Simulation summary

Formula	Space group	Case	Theory	Mean electron effective mass [m_e]
ordered Rb1.5K0.5ZnPb	#6	biaxially strained by -0.75% in the (001) plane	GLLB-SC	0.41